Simulation summary

- α-GaN, Li–Al complex (Li_{Ga}–Al_{Ga}), charge 0, spin 1, about C1 symmetry, nucleus: Ga with 4 N at 1.93 to 1.95 Å, 1.95 Å from the atom with the most spin, the lower in isotropic coupling's size of 2 such: hybrid DFT (HSE06) ⁶⁹Ga quadrupolar coupling constant C_Q 13.1 MHz, asymmetry of the EFG tensor 0.20, local spin population from Voronoi analysis -0.005 electrons, l = 0 projected spin population in the atom's PAW sphere -0.006 electrons, atomic p spin population ρ_p (PAW sphere) -0.009 electrons, d-orbital spin population in the atom's PAW sphere 0.009 electrons
- beta-Ga2O3 (C2/m), C on O's site next to Ca on Ga's site, charge 0, spin 1/2, on the O site with 3 Ga at a mean 1.91 Å and the Ga site with 6 O at a mean 2.00 Å, about C1 symmetry, nucleus: Ga with 5 O at 1.99 to 2.08 Å and 1 C at 2.06 Å, 2.06 Å from the atom with the most spin: DD-PBE0 on HSE06 geometries ⁶⁹Ga quadrupolar coupling constant C_Q -27.8 MHz, local spin population from Voronoi analysis 0.006 electrons